Calculated properties

O vacancy in amorphous In2O3 (in cells of 150 atoms), mean over sites, E_F = E_CBM, vs. ½O2
functional: hybrid DFT (HSE06)
remark: a learned potential made the glass; not checked against measurements
defect formation energy E^f[X^q] for q = +2: 1.28 eV

amorphous In-Zn oxide (In:Zn = 1:3), Zn atom (bonded to 4 O; 3.74 Å from the defect) at an O vacancy with one H 3.0 Å away (charge -1; as H on metal; the missing O was bonded to 1 In and 3 Zn; the metals nearest to the vacant site are Zn at 1.4 Å, Zn at 1.5 Å, In at 2.1 Å, Zn at 2.5 Å and Zn at 3.2 Å)
functional: DFT (r2SCAN)
remark: such values missed their lab check; a learned potential made the glass; it may ionize in a larger cell; metals trap two of the electrons, and in HSE06 such forms are almost never as stable as charge +1
zinc-67 quadrupolar coupling C_Q: -19.2 MHz
asymmetry η_Q of the quadrupole coupling tensor: 0.69